Calculated properties

| compound | symmetry | case | theory | remark | result |
|---|---|---|---|---|---|
| C vacancy near the SiO2/4H-SiC(1-100) interface | - | distance to interface 1: 5.6 Å, within 4H-SiC, site coordination: 4 Si | HISS | one site in one model; the same calculation in HSE06 missed its lab check | transition level above valence band of 4H-SiC (-1/-2) 3.13 eV |
| F interstitial in amorphous In-Ga-Zn-O (In:Ga:Zn = 2:3:1) | - | - | HSE06 (relaxed in HSE06) | a learned potential made the glass; not checked against measurements; a lower hop is often missed; one hop doesn't show how mobile it is | standard deviation over sites of the lowest single-hop barrier (charge -1, F moves to another place) 0.38 eV |
| fluorinated (-111) surface of monoclinic HfO2 with 18.3 F atoms per nm² | - | C atom (bonded to H and 2 C; one of 4 alike) of intact adsorbed benzotriazole, adsorbed at a surface density of 0.76 × 10¹⁴ per cm² | PBEsol ΔSCF on r2SCAN+rVV10 geometries | its lab check passed, but had no case like this; the surface is metastable, as it has a lower form; a bond of the surface opens | core-level C 1s binding energy (from the vacuum level of the adsorbate-free surface, calibrated to one measured line) 291.69 eV |
| amorphous In-Ga-Zn oxide (In:Ga:Zn = 5:1:3) | - | O atom (bonded to 1 Ga and 2 Zn; 3.61 Å from the defect) at an O vacancy holding one H (charge -1; as H on metal; the missing O was bonded to 4 In; nearest metals In at 1.7 Å, In at 1.8 Å, In at 2.2 Å, In at 2.4 Å and Zn at 3.2 Å) | LAK on r2SCAN geometries | such values missed their lab check; a learned potential made the glass; it may ionize in a larger cell; metals trap two of the electrons, and in HSE06 such forms are almost never as stable as charge +1 | quadrupole coupling C_Q of ¹⁷O 4.93 MHz |
| isolated Ni atom adsorbed on the basal plane of single-layer 1T-PtSe2 | - | - | HSE06//r2SCAN+rVV10 | the same calculation in r2SCAN+rVV10 missed its lab check on barriers | hopping diffusion barrier in the easiest direction 0.111 eV |
| amorphous InGaO_x (In/Ga = 2/1) | - | In atom (bonded to 6 O at 2.06 to 2.65 Å), pristine, quenched model 8 | HSE06 on r2SCAN geometries | such values missed their lab check, which had only other elements; a learned potential made the glass; the sign means little, as η is near 1 | quadrupole coupling C_Q of ¹¹⁵In 229 MHz |
| clean Si(001)-(2×1) surface | - | reaction SiH2Cl2(g) → SiHCl2* + H* (dissociative adsorption) at neighbouring atoms of two dimers in one row (bare Si and bare Si), 2.36 nm² simulation cell | r2SCAN+rVV10 | not checked against measurements | adsorption energy before reaction (negative if bound) -0.49 eV |
| gaseous TiF3Cl | - | name: chlorotrifluorotitanium | binary-encounter-Bethe (BEB) theory on G0W0 levels//ωB97X-D3(BJ) | not checked against measurements | total electron-impact ionization cross section at 15 eV 0.391 Å²; total electron-impact ionization cross section at 20 eV 2.14 Å²; total electron-impact ionization cross section at 30 eV 5.19 Å²; total electron-impact ionization cross section at 50 eV 8.13 Å²; total electron-impact ionization cross section at 70 eV 9.23 Å²; total electron-impact ionization cross section at 100 eV 9.59 Å² |
| reaction Ni(CH2CHCH2)(Cp)* → Ni(CH2CHCH)(Cp)* + H* on Si-terminated NiSi2(111) precovered with 2.6 N(CH3)2 per nm² | - | periodic surface cell of 1.15 square nanometres | harmonic transition-state theory on RPBE//rev-vdW-DF2 | may be too fast, as any rise to the separated fragments isn't counted; the reactant is unbound in this method, so this means little | log10 of the forward rate constant in s⁻¹ (200 °C) 0.8; log10 of the forward rate constant in s⁻¹ (300 °C) 3.0; log10 of the forward rate constant in s⁻¹ (400 °C) 4.6 |
| MeOH adsorbed on GaN(0001), with H on three in four of the top Ga atoms | - | molecular adsorbate, areal density 0.95 nm⁻² | ωB97M-V//r2SCAN+rVV10 | not checked against measurements; the slab has an unscreened polarization field | adsorption energy (negative if bound) -1.56 eV |
| •N≡Al2Ga dangling bond with an added F, near the interface of Si3N4 on polar-face Al0.25Ga0.75N | - | at a depth of 1.0 Å in Al0.25Ga0.75N, measured from interface 2 between its N face (000-1) and Si3N4 | HISS | one site in one model; a lower structure may be missing; the passivant doesn't stay bonded at the defect; the defect moves or rebonds away from this site; its depth differs with its charge; the same calculation in HSE06 missed its lab check | transition level above valence band of Al0.25Ga0.75N (-1/-2) 2.51 eV |
| 4H-SiC(000-1) surface with every top C atom bearing one H, once 12.2 O/nm² have been adsorbed | - | in-plane supercell area: 0.98 nm2 | r2SCAN+rVV10 | a rebuilt layer, which a real surface needn't reach; on the hexagonally stacked one of this polytype's two terraces; this method missed its lab check on level shifts | highest occupied level of the slab's upper half (relative to vacuum) -4.41 eV; lowest unoccupied level of the slab's upper half (relative to vacuum) -0.40 eV |
| TiB2 | P6/mmm | In_{B}, element-rich limits at μ_i = μ_i(pure element) or where a vacancy formation energy reaches zero, other compounds neglected | optB86b-vdW on r2SCAN geometries | not checked against measurements; may not be converged with the cell's size | solution energy (Ti-rich, In from bulk In) 6.92 eV; solution energy (B-rich, In from bulk In) 8.57 eV |
| amorphous In-Ga oxide (In:Ga = 1:2) | - | Ga atom (bonded to 4 O at 1.82 to 1.89 Å), defect-free, quenched sample 6 | HSE06 on r2SCAN geometries | such values missed their lab check; a learned potential made the glass | quadrupole coupling C_Q of ⁷¹Ga 24.6 MHz |
| BiSbTe3 | P2/m | C_{Bi}, ordered alloy | r2SCAN+rVV10 with HSE06 band edges | an unsure finite-size correction; spin-orbit coupling matters here, and is left out; a charge may not be stable; this method missed its lab check | transition level above valence band (+1/0) 0.26 eV; transition level below conduction band (+1/0) 0.35 eV; transition level above valence band (0/-1) 0.43 eV; transition level below conduction band (0/-1) 0.17 eV |
| rutile TiO2 | P42/mnm | Co_{Ti}, charge +2, spin 3/2, about Cs symmetry, nucleus: O with 3 Ti at 1.91 to 2.01 Å, 4.36 Å from the atom with the most spin, mean of 2 alike | HSE06 | a lower, rearranged state exists | isotropic ¹⁷O hyperfine coupling a -1.15 MHz; axial ¹⁷O hyperfine coupling b (A∥ = a + 2b) -1.02 MHz; quadrupole coupling eQVzz/h of ¹⁷O 1.73 MHz; field-gradient asymmetry η 0.87; net spin on the atom (in its Voronoi cell) 0.015 electrons; net s spin on the atom (in its PAW sphere) 0.001 electrons |